DFT results

According to optB88-vdW on rev-vdW-DF2 geometries, an ordered monolayer of the alcohol C18H38O (R-OH → RO* + H*, R = octadecyl, H* on a surface anion) on bare (100)-oriented MgO surface (Γ = 4.55 molecules nm⁻², 2/cell) (remark: not checked against measurements; protons moved, so the layer isn't quite the equation's product) has a SAM formation energy per molecule vs the unfunctionalized surface and gas-phase precursor (negative if exothermic) of -2.96 eV. According to optB88-vdW on rev-vdW-DF2 geometries, an ordered monolayer of the sulfonic acid C4H10O3S (R-SO3H → RSO3* + ½ H2, R = butyl) on unmodified aluminum (111) (Γ = 4.84 molecules nm⁻², 1/cell) (remark: not checked against measurements; a thicker slab binds a little more weakly) has a SAM formation energy per molecule vs the unfunctionalized surface and gas-phase precursor (negative if exothermic) of -2.56 eV. At the optB88-vdW on rev-vdW-DF2 geometries level, an ordered monolayer of the thiol C11H22S (R-SH → RS* + ½ H2, R = undec-10-enyl) on bare TiN(100) (3.2 molecules per nm², 2 per cell) (remark: not checked against measurements) shows a SAM formation energy per molecule vs the unfunctionalized surface and gas-phase precursor (negative if exothermic) of -2.42 eV. According to BEEF-vdW on rev-vdW-DF2 geometries, an ordered monolayer of the alcohol C18H38O (R-OH → RO* + H*, R = octadecyl, H* on a surface anion) on clean β-Ga2O3(010) (Γ = 2.91 molecules nm⁻², 2/cell) (remark: not checked against measurements; the uncoated surface has a lower, rebuilt form) has a SAM formation energy per molecule vs the unfunctionalized surface and gas-phase precursor (negative if exothermic) of -2.86 eV. According to r²SCAN+rVV10 on rev-vdW-DF2 geometries, an ordered monolayer of the thiol C6HF5S (R-SH → RS* + ½ H2, R = pentafluorophenyl) on bare (110)-oriented NiAl surface (Γ = 3.46 molecules nm⁻², 2/cell) (remark: not checked against measurements) has a SAM formation energy per molecule vs the unfunctionalized surface and gas-phase precursor (negative if exothermic) of -1.57 eV and a work function Φ of the uncoated substrate of 4.88 eV. According to r²SCAN+rVV10 on rev-vdW-DF2 geometries, an ordered monolayer of the carboxylic acid C13H23F3O2 (R-COOH → RCOO* + H*, R = 12,12,12-trifluorododecyl, H* on a surface anion) on bare AlN(10-10) (2.59 molecules per nm², 2 per cell) (remark: not checked against measurements) has a SAM formation energy per molecule vs the unfunctionalized surface and gas-phase precursor (negative if exothermic) of -5.71 eV. According to optB88-vdW on rev-vdW-DF2 geometries, an ordered monolayer of the thiol C7H8S (R-SH → RS* + H*, R = benzyl, H* on a surface anion) on bare (101)-oriented anatase TiO2 substrate (Γ = 2.58 molecules nm⁻², 1/cell) (remark: not checked against measurements; protons moved, so the layer isn't quite the equation's product) has a SAM formation energy per molecule vs the unfunctionalized surface and gas-phase precursor (negative if exothermic) of -1.44 eV. According to r²SCAN+rVV10 on rev-vdW-DF2 geometries, an ordered monolayer of the carboxylic acid C12H25NO2 (R-COOH → RCOO* + H*, R = 11-aminoundecyl, H* on a surface anion) on bare monoclinic HfO2(-111) (4.58 molecules per nm², 2 per cell) (remark: not checked against measurements) has a SAM formation energy per molecule vs the unfunctionalized surface and gas-phase precursor (negative if exothermic) of -3.29 eV. At the BEEF-vdW on rev-vdW-DF2 geometries level, an ordered monolayer of the phosphonic acid C11H26NO3P (R-PO(OH)2 → RPO3H* + ½ H2, R = 11-aminoundecyl) on bare Au(111) (3.43 molecules per nm², 1 per cell) (remark: not checked against measurements; without the herringbone reconstruction) shows a SAM formation energy per molecule vs the unfunctionalized surface and gas-phase precursor (negative if exothermic) of -0.79 eV and a work function Φ of the uncoated substrate of 5.35 eV. At the rev-vdW-DF2 level, an ordered monolayer of the phosphonic acid C4H11O3P (R-PO(OH)2 → RPO3H* + ½ H2, R = butyl) on bare Nb(110) (5.21 molecules per nm², 2 per cell) (remark: not checked against measurements) shows a SAM formation energy per molecule vs the unfunctionalized surface and gas-phase precursor (negative if exothermic) of -3.19 eV, a grafting energy per unit area from the vapour onto the ungrafted surface (negative = favourable) of -16.6 eV/nm² and a work function Φ of the uncoated substrate of 4.69 eV. At the optB88-vdW on rev-vdW-DF2 geometries level, an ordered monolayer of the phosphonic acid C4H11O3P (R-PO(OH)2 → RPO3H* + ½ H2, R = butyl) on unmodified rhenium (0001) (Γ = 5.08 molecules nm⁻², 1/cell) (remark: not checked against measurements) shows a SAM formation energy per molecule vs the unfunctionalized surface and gas-phase precursor (negative if exothermic) of -2.77 eV. According to BEEF-vdW on rev-vdW-DF2 geometries, an ordered monolayer of the thiol C12H26S (R-SH → RS* + ½ H2, R = dodecyl) on bare WC(0001), ending in W (Γ = 3.9 molecules nm⁻², 2/cell) (remark: not checked against measurements) has a SAM formation energy per molecule vs the unfunctionalized surface and gas-phase precursor (negative if exothermic) of -2.89 eV and a work function Φ of the uncoated substrate of 5.11 eV. At the r²SCAN+rVV10 on rev-vdW-DF2 geometries level, an ordered monolayer of the amine C18H39N (R-NH2 → RNH2*, R = octadecyl) on bare CoSi2(111), ending in a Si-Co-Si trilayer (Γ = 4.1 molecules nm⁻², 2/cell) (remark: not checked against measurements; not every molecule is bonded to the surface) shows a SAM formation energy per molecule vs the unfunctionalized surface and gas-phase precursor (negative if exothermic) of -2.28 eV. According to BEEF-vdW on rev-vdW-DF2 geometries, an ordered monolayer of the aminosilane C10H16F9NSi (O-H* + R-SiMe2(NMe2) → O-SiMe2R* + HNMe2, R = 1H,1H,2H,2H-perfluorohexyl) on hydroxylated α-Al2O3(0001) slab with 15.3 bridging OH per nm² of surface (Γ = 2.04 molecules nm⁻², 2/cell) (remark: not checked against measurements) has a SAM formation energy per molecule vs the unfunctionalized surface and gas-phase precursor (negative if exothermic) of -0.50 eV. According to optB88-vdW on rev-vdW-DF2 geometries, an ordered monolayer of the amine C18H39N (R-NH2 → RNH2*, R = octadecyl) on bare Ag(111) (3.97 molecules per nm², 2 per cell) (remark: not checked against measurements; not every molecule is bonded to the surface) has a SAM formation energy per molecule vs the unfunctionalized surface and gas-phase precursor (negative if exothermic) of -2.58 eV. At the r²SCAN+rVV10 on rev-vdW-DF2 geometries level, an ordered monolayer of the phosphonic acid C6H6F9O3P (R-PO(OH)2 → RPO3H* + H*, R = 1H,1H,2H,2H-perfluorohexyl, H* on a surface anion) on clean monoclinic WO3(001) (Γ = 3.69 molecules nm⁻², 2/cell) (remark: not checked against measurements; protons moved, so the layer isn't quite the equation's product) shows a SAM formation energy per molecule vs the unfunctionalized surface and gas-phase precursor (negative if exothermic) of -2.60 eV. According to BEEF-vdW on rev-vdW-DF2 geometries, an ordered monolayer of the sulfonic acid C12H26O3S (R-SO3H → RSO3* + H*, R = dodecyl, H* on a surface anion) on bare (10-10)-oriented GaN surface (Γ = 3.04 molecules nm⁻², 1/cell) (remark: not checked against measurements) has a SAM formation energy per molecule vs the unfunctionalized surface and gas-phase precursor (negative if exothermic) of -4.37 eV. At the optB88-vdW on rev-vdW-DF2 geometries level, an ordered monolayer of the phosphonic acid C12H11O3P (R-PO(OH)2 → RPO3H* + ½ H2, R = biphenyl-4-yl) on unmodified iridium (111) (Γ = 3.93 molecules nm⁻², 2/cell) (remark: not checked against measurements; a thicker slab probably binds a little more strongly) shows a SAM formation energy per molecule vs the unfunctionalized surface and gas-phase precursor (negative if exothermic) of -2.45 eV. According to rev-vdW-DF2, an ordered monolayer of the phosphonic acid C11H25O3P (R-PO(OH)2 → RPO3H* + ½ H2, R = undecyl) on bare (110)-oriented RuAl surface (Γ = 3.19 molecules nm⁻², 2/cell) (remark: not checked against measurements; r2SCAN+rVV10's magnetism here may be an artefact) has a SAM formation energy per molecule vs the unfunctionalized surface and gas-phase precursor (negative if exothermic) of -2.78 eV, a grafting energy per unit area from the vapour onto the ungrafted surface (negative = favourable) of -8.9 eV/nm² and a work function Φ of the uncoated substrate of 4.95 eV. At the r²SCAN+rVV10 on rev-vdW-DF2 geometries level, an ordered monolayer of the carboxylic acid C13H26O2 (R-COOH → RCOO* + ½ H2, R = dodecyl) on unmodified platinum (111) (Γ = 4.28 molecules nm⁻², 2/cell) (remark: not checked against measurements) shows a SAM formation energy per molecule vs the unfunctionalized surface and gas-phase precursor (negative if exothermic) of -1.39 eV and a work function Φ of the uncoated substrate of 5.84 eV. At the optB88-vdW on rev-vdW-DF2 geometries level, an ordered monolayer of the thiol C18H38S (R-SH → RS* + ½ H2, R = octadecyl) on unmodified tantalum (110) (Γ = 3.72 molecules nm⁻², 2/cell) (remark: not checked against measurements) shows a SAM formation energy per molecule vs the unfunctionalized surface and gas-phase precursor (negative if exothermic) of -4.80 eV. At the BEEF-vdW on rev-vdW-DF2 geometries level, an ordered monolayer of the phosphonic acid C11H25O4P (R-PO(OH)2 → RPO3H* + ½ H2, R = 11-hydroxyundecyl) on unmodified rhodium (111) (Γ = 3.22 molecules nm⁻², 1/cell) (remark: not checked against measurements) shows a SAM formation energy per molecule vs the unfunctionalized surface and gas-phase precursor (negative if exothermic) of -1.85 eV and a work function Φ of the uncoated substrate of 5.37 eV. At the optB88-vdW on rev-vdW-DF2 geometries level, an ordered monolayer of the alkyne C6H10 (C-H* + R-C≡CH → C-CH=CHR*, R = butyl) on H-passivated diamond(111) surface, with every outermost C atom capped by one H (Γ = 5.21 molecules nm⁻², 2/cell) (remark: not checked against measurements) shows a SAM formation energy per molecule vs the unfunctionalized surface and gas-phase precursor (negative if exothermic) of -1.64 eV. According to optB88-vdW on rev-vdW-DF2 geometries, an ordered monolayer of the alkyne C8H6 (Ge-H* + R-C≡CH → Ge-CH=CHR*, R = phenyl) on Ge(111):H (1 H per topmost Ge) (Γ = 3.61 molecules nm⁻², 2/cell) (remark: not checked against measurements) has a SAM formation energy per molecule vs the unfunctionalized surface and gas-phase precursor (negative if exothermic) of -2.36 eV.